compound & symmetry & case & experimental value & theory & remark & result \\
\hline
InAl3P4 & I4/mmm & - & - & HSE06 & - & density of states within about 0.2 eV of the Fermi energy 0.320 states/eV per atom \\
Fe$_{4}$CoNi$_{3}$ & #42 & - & - & SevenNet-l3i5 (machine-learned potential) & not the ground state & polycrystalline shear modulus in the Voigt-Reuss-Hill approximation 48.71 GPa; Young's modulus (Voigt–Reuss–Hill average) 122.0 GPa; max. Γ phonon freq. (computed cell) 272.1 1/cm; Poisson's ratio ν$_{H}$ in the Hill approximation 0.252; longitudinal wave speed c$_{L}$ in a polycrystal 4.097 km/s; transverse elastic wave velocity in the polycrystal 2.358 km/s \\
Cr$_{2}$Se$_{3}$ & #163 & - & Cr2Se3 (M (monoclinic, I2/m), C2/m): density = 5.84 g/cm³ (X-ray density) & r2SCAN & - & a-axis lattice constant 6.333 angstrom; c lattice constant 11.78 angstrom; calculated density 5.537 g/cm³; ⟨d$_{NN}$⟩ 2.521 angstrom; minimum first-shell distance around Cr 2.514 angstrom; longest Cr–neighbour distance in the first coordination sphere 2.566 angstrom \\
TaNb4W5 & P4/mmm & - & - & PET-MAD-S 1.6 (machine-learned potential) & - & heat of formation -0.03 eV atom⁻¹ \\
MoPt$_{2}$Co & #63 & - & - & MACE-MPA-0 (machine-learned potential) & - & bulk modulus B 270 GPa \\
GaBi$_{5}$ & #15 & P = 6 GPa & - & rev-vdW-DF2 & - & density of states within about 0.4 eV of the Fermi energy 0.524 states/eV per atom \\
Sc4PtAuAg6 & I4mm & - & - & PET-OMat-S (machine-learned potential) & - & heat of formation -0.50 eV atom⁻¹ \\
InGeSb & R3m & - & - & HSE06 & - & wavenumber of the lowest-lying optical phonon at the Brillouin zone centre (negative if imaginary) 42.15 1/cm \\
Ba2IrNiZn6 & R-3m & +1% uniaxial strain along [1-100] & - & PBEsol & - & volume per atom 20.9 A^3/atom \\
W2Pd3Pt3 & C222 & - & - & PBEsol+SOC & - & volume per atom 14.7 A^3/atom \\
MgGa2Se3Te & P1 & P1 order with 50% unlike pairs & - & SCAN0 & - & computed E$_{g}$ 3.46 eV \\
SeO$_{2}$ & #225 & - & SeO2 (P42/mbc): formation enthalpy = -0.791 eV/atom (298 K) & MACE-MPA-0+D3(BJ) (machine-learned potential) & - & heat of formation -0.22 eV atom⁻¹ \\
Ru$_{2}$PtAl$_{4}$ & #166 & - & - & r2SCAN & - & calculated density 8.094 g/cm³; ⟨d$_{NN}$⟩ 2.510 angstrom; a-axis lattice constant 4.230 angstrom; c lattice constant 20.06 angstrom; average nearest-neighbor distance at the 14-coordinate Pt site 2.763 angstrom \\
Bi2Sb4O8BrCl & I4/mmm & on the lattice of In2Sb4O8BrCl & - & GW (G0W0 from HSE06) & - & computed minimum vertical band gap 2.813 eV \\
FeCoPd$_{4}$Ni$_{10}$ & #12 & uniaxially strained by +0.5% along [010] & - & PET-OMat-S (machine-learned potential) & - & elastic strain energy 0.176 meV/atom; stress along the uniaxial loading direction (positive for tension) 0.930 GPa \\
Mg$_{3}$HgSe$_{2}$Te$_{2}$ & #38 & - & - & PBEsol & - & volume per atom 30.1 A^3/atom \\